Computed values

Q: What does PBEsol give for FePtNi4 [C2/m] (+1.8% shear strain between [001] and [010])?
A: The mean distance to the nearest neighbour is 2.471 Å, the shortest distance from Pt to its first shell of neighbours is 2.525 Å and the longest distance from Pt to its first shell of neighbours is 2.567 Å.

Q: What does r2SCAN give for Au1 Ga12 Pt1 Sr2 [I4/mmm, No. 139] (+3% biaxial strain in (100), no Poisson relaxation)?
A: The mean distance to the nearest neighbour is 2.694 Å, the shortest distance from Au to its first shell of neighbours is 2.712 Å and the longest distance from Au to its first shell of neighbours is 2.712 Å.

Task: estimate the HSE06 result for Ag1 F6 Rb2 Y1 [Fm$\bar{3}$m, No. 225] (lattice parameters set to Rb$_{2}$KYF$_{6}$ values).
Answer: mean distance to the nearest neighbour 2.440 Å and mean distance from the Ag site to its 6 nearest neighbours 2.522 Å

Task: estimate the HSE06 result for ordered Cd$_{0.5}$Zn$_{0.5}$Se$_{0.875}$Te$_{0.125}$ [Pmm2, No. 25] (shear strain of +4.5% between the [001] and [100] directions).
Answer: mean distance to the nearest neighbour 2.530 Å, shortest distance from Te to its first shell of neighbours 2.599 Å and longest distance from Te to its first shell of neighbours 2.782 Å

Q: What does r2SCAN give for Fe1 O6 Pb2 Zn1 [R3, No. 146] (lattice parameters set to FeZnSn$_{2}$O$_{6}$ values)?
A: The mean distance to the nearest neighbour is 1.984 Å and the mean distance from the Pb site to its 6 nearest neighbours is 2.321 Å.

Q: What does PBEsol give for Ag1 Co1 Ru1 [P3m1, No. 156] (lattice parameters set to RuIrCo values)?
A: The mean distance to the nearest neighbour is 2.525 Å and the mean distance from the Ag site to its 12 nearest neighbours is 2.649 Å.

Task: estimate the r²SCAN+rVV10 result for Cd1 I2 O2 Sn2 [C2/m, No. 12] (lattice parameters set to CdSn$_{2}$O$_{2}$Br$_{2}$ values).
Answer: mean distance to the nearest neighbour 2.390 Å and mean distance from the I site to its 2 nearest neighbours 2.916 Å

Q: What does PBEsol give for O1 Sm1 Sn1 [P4/nmm, No. 129] (lattice parameters set to LuSnO values)?
A: The mean distance to the nearest neighbour is 2.486 Å and the mean distance from the Sm site to its 4 nearest neighbours is 2.219 Å.

Q: What does r2SCAN give for Al2 B2 Bi1 In1 Sb4 [Imm2, No. 44] (shear strain of +2.25% between the [001] and [100] directions)?
A: The mean distance to the nearest neighbour is 2.465 Å, the shortest distance from Bi to its first shell of neighbours is 2.700 Å and the longest distance from Bi to its first shell of neighbours is 2.830 Å.

Q: What does r2SCAN give for Al3 Co3 Ni2 Ti2 [P4mm, No. 99] (lattice parameters set to Ti$_{2}$Ru$_{3}$Ni$_{2}$Al$_{3}$ values)?
A: The mean distance to the nearest neighbour is 2.574 Å and the mean distance from the Co site to its 14 nearest neighbours is 2.759 Å.

Task: estimate the HSE06+D3 result for CH$_{3}$N$_{3}$O$_{2}$S [P$\bar{1}$, No. 2] (+3% [001] uniaxial strain, lateral dimensions fixed).
Answer: mean distance to the nearest neighbour 1.210 Å, shortest distance from C to its first shell of neighbours 1.088 Å and longest distance from C to its first shell of neighbours 1.090 Å

Q: What does HSE06 give for I5 In4 Na1 [R$\bar{3}$m, No. 166] (+3.6% biaxial strain in (0001), no Poisson relaxation)?
A: The mean distance to the nearest neighbour is 3.532 Å, the shortest distance from Na to its first shell of neighbours is 3.418 Å and the longest distance from Na to its first shell of neighbours is 3.418 Å.

Task: estimate the r2SCAN result for Hf8 Ni1 Pd1 [P4/mmm, No. 123] (+2% [110] uniaxial strain, lateral dimensions fixed).
Answer: mean distance to the nearest neighbour 2.920 Å, shortest distance from Hf to its first shell of neighbours 2.754 Å and longest distance from Hf to its first shell of neighbours 3.570 Å

Task: estimate the r2SCAN result for Cu1 Ta5 [C2/m, No. 12] (lattice parameters set to Mo$_{5}$Cu values).
Answer: mean distance to the nearest neighbour 2.592 Å and mean distance from the Ta site to its 12 nearest neighbours 2.814 Å

Task: estimate the r2SCAN result for Ca1 Mn1 O2 [P4/mmm, No. 123] (lattice parameters set to CaFeO$_{2}$ values).
Answer: mean distance to the nearest neighbour 2.081 Å and mean distance from the Mn site to its 4 nearest neighbours 1.940 Å

Task: estimate the rVV10 result for Hf1 S8 Sn1 V2 [P2/m, No. 10] (lattice parameters set to TiV$_{2}$SnS$_{8}$ values).
Answer: mean distance to the nearest neighbour 2.433 Å and mean distance from the Hf site to its 6 nearest neighbours 2.538 Å

Task: estimate the r2SCAN result for Ta7 W1 [C2/m, No. 12] (shear strain of +4.5% between the [010] and [001] directions).
Answer: mean distance to the nearest neighbour 2.772 Å, shortest distance from W to its first shell of neighbours 2.758 Å and longest distance from W to its first shell of neighbours 2.894 Å

Task: estimate the PBEsol result for Mn1 Se2 Te2 Zn3 [Cmm2, No. 35] (lattice parameters set to MnNi$_{3}$Te$_{2}$Se$_{2}$ values).
Answer: mean distance to the nearest neighbour 2.430 Å and mean distance from the Zn site to its 6 nearest neighbours 2.539 Å

Q: What does PBEsol give for Al1 Au1 Cu2 Mg4 [C2/m, No. 12] (shear strain of +2.25% between the [100] and [010] directions)?
A: The mean distance to the nearest neighbour is 2.715 Å, the shortest distance from Au to its first shell of neighbours is 2.704 Å and the longest distance from Au to its first shell of neighbours is 2.777 Å.

Task: estimate the r2SCAN result for Mo11 W1 [Immm, No. 71] (shear strain of +1.8% between the [001] and [010] directions).
Answer: mean distance to the nearest neighbour 2.708 Å, shortest distance from W to its first shell of neighbours 2.713 Å and longest distance from W to its first shell of neighbours 2.757 Å

Q: What does PBEsol give for Fe1 Pd2 Zn1 [I4/mmm, No. 139] (90° spin spiral)?
A: The mean distance to the nearest neighbour is 2.635 Å.

Task: estimate the PBEsol result for MnIr3Al2 [P-3m1] (spins up-up-down-down).
Answer: mean distance to the nearest neighbour 2.582 Å

Task: estimate the HSE06 result for Fe2 Mg1 O9 Sr3 [P$\bar{3}$m1, No. 164] (lattice parameters set to Ba$_{3}$MgFe$_{2}$O$_{9}$ values).
Answer: mean distance to the nearest neighbour 2.047 Å and mean distance from the Sr site to its 12 nearest neighbours 2.794 Å

Q: What does r2SCAN give for Ir1 Mg1 Sc2 [P4/mmm, No. 123] (+1% biaxial strain in (110), no Poisson relaxation)?
A: The mean distance to the nearest neighbour is 2.869 Å, the shortest distance from Ir to its first shell of neighbours is 2.774 Å and the longest distance from Ir to its first shell of neighbours is 2.792 Å.

Task: estimate the r2SCAN result for Ag3CuY4Te8 [P-4] (on the lattice of Ag3CuIn4Te8).
Answer: mean distance to the nearest neighbour 2.711 Å and mean distance from the Y site to its 4 nearest neighbours 2.892 Å

Task: estimate the PBEsol result for MnFe3S4 [P-42m] (on the lattice of MnFe3Se4).
Answer: mean distance to the nearest neighbour 2.192 Å and mean distance from the S site to its 4 nearest neighbours 2.231 Å

Q: What does r2SCAN give for Si3 Sn4 [R3m, No. 160] (+2% biaxial strain in (0001), no Poisson relaxation)?
A: The mean distance to the nearest neighbour is 2.621 Å, the shortest distance from Sn to its first shell of neighbours is 2.617 Å and the longest distance from Sn to its first shell of neighbours is 2.855 Å.

Q: What does r2SCAN give for Al4 Ba2 Ga3 Ge1 [P$\bar{4}$m2, No. 115] (+4.5% biaxial strain in (001), no Poisson relaxation)?
A: The mean distance to the nearest neighbour is 2.892 Å, the shortest distance from Ga to its first shell of neighbours is 2.690 Å and the longest distance from Ga to its first shell of neighbours is 2.775 Å.

Q: What does r2SCAN give for ordered Ni$_{3}$Si$_{0.5}$Ge$_{0.5}$ [R$\bar{3}$m, No. 166] (+1.5% [0001] uniaxial strain, lateral dimensions fixed)?
A: The mean distance to the nearest neighbour is 2.460 Å, the shortest distance from Ni to its first shell of neighbours is 2.455 Å and the longest distance from Ni to its first shell of neighbours is 2.544 Å.

Q: What does r2SCAN give for Bi2 Nb6 Zn1 [P$\bar{6}$2m, No. 189] (lattice parameters set to Zr$_{6}$ZnBi$_{2}$ values)?
A: The mean distance to the nearest neighbour is 2.759 Å and the mean distance from the Nb site to its first shell of neighbours is 3.179 Å.

Q: What does PBEsol give for Cs1 Dy1 Se2 [R$\bar{3}$m, No. 166] (lattice parameters set to DyTlSe$_{2}$ values)?
A: The mean distance to the nearest neighbour is 2.920 Å and the mean distance from the Cs site to its 6 nearest neighbours is 3.318 Å.

Task: estimate the r2SCAN result for Ba2 Ni2 Pd2 Sb3 [I$\bar{4}$m2, No. 119] (lattice parameters set to Ba$_{2}$Pt$_{2}$Pd$_{2}$Sb$_{3}$ values).
Answer: mean distance to the nearest neighbour 2.848 Å and mean distance from the Ni site to its 3 nearest neighbours 2.623 Å